DFT results

| compound | symmetry | lab value | functional | remark | energy of formation [eV/atom] |
|---|---|---|---|---|---|
| Al2CO | F-43m | - | PBE+D4 | doubtful: it includes the strain energy of another functional's geometry | -1.16 |
| NaLaS2 | I41/amd | - | SevenNet-l3i5+D3(BJ) (machine-learned potential) | - | -1.98 |
| GeTe | F-43m | GeTe (R3m): formation enthalpy = -7.8 kcal/mol (298 K) | rev-vdW-DF2 | - | 0.19 |
| Hf3Ti2CrN6 | Pm | - | DFT (r2SCAN) | doubtful: it includes the strain energy of another functional's geometry | -1.69 |
| WMo3Te8 | Pmm2 | - | DFT-PBE | doubtful: it includes the strain energy of another functional's geometry | -0.19 |
| Hg5Se4Te | I-4m2 | - | DFT-PBEsol | - | -0.17 |
| CoPd2As | Pnma | - | DFT-PBE | - | -0.13 |
| MgV2O4 | Cmcm | - | DFT-PBE | - | -2.34 |
| AlBN2 | P3m1 | - | DFT-PBEsol | - | -1.10 |
| HfTi2IrSi4 | Pm | - | LAK | doubtful: it includes the strain energy of another functional's geometry | -0.57 |
| InGa4P4Sb | R3m | - | DFT-PBE | doubtful: it includes the strain energy of another functional's geometry | -0.27 |
| TaSi3C2Ge2 | P3m1 | - | DFT (r2SCAN) | doubtful: it includes the strain energy of another functional's geometry | 0.25 |
| Mg2PCl | P3m1 | - | SCAN | - | -1.26 |
| CSn3O8 | R3m | - | MACE-MPA-0 (machine-learned potential) | - | -1.12 |
| WTi2ReS8 | P3m1 | - | PET-OMat-S (machine-learned potential) | doubtful: it includes the strain energy of another functional's geometry | -0.82 |
| Ti2NiCu | P21/m | - | DFT (LDA) | - | -0.26 |
| WZrC2 | P3m1 | - | MACE-MPA-0 (machine-learned potential) | - | -0.01 |
| DyMo2Fe10 | Immm | - | DFT-PBE | - | -0.01 |
| KYSn2O6 | P4/mmm | - | DFT-PBEsol | - | -2.15 |
| Pb2ZrTiO6 | R3m | - | DFT-PBE | doubtful: it includes the strain energy of another functional's geometry | -2.37 |
| SnSSe | P-3m1 | - | SCAN | doubtful: it includes the strain energy of another functional's geometry | -0.39 |
| LiBiO3 | R-3c | - | DFT-PBE | doubtful: it includes the strain energy of another functional's geometry | -1.10 |
| Sr3BPO3 | P63/mmc | - | DFT-PBEsol | - | -2.39 |
| Pt2CoNiSi8 | R3m | - | DFT (r2SCAN) | doubtful: it includes the strain energy of another functional's geometry | -0.40 |
| TaVO5 | P2/m | - | DFT (r2SCAN) | - | -2.69 |
| YTaP2Cl2 | P-6m2 | - | SCAN | doubtful: it includes the strain energy of another functional's geometry | -0.37 |
| SnPbSi2O8 | Pmmm | - | DFT (LDA) | - | -2.22 |
| In2SeS | P-6m2 | - | PBE+D3(BJ) | - | -0.54 |
| LiY2Zn8In | Pmmm | - | PET-MAD-S 1.6 (machine-learned potential) | - | -0.35 |
| Re2S3Se | R3m | - | PBE+D3(BJ) | - | -0.31 |
| La2Sc2PbSi | I4mm | - | DFT-PBEsol | - | -0.57 |
| IrNi7Ge2Si6 | Pm | - | DFT (r2SCAN) | - | -0.45 |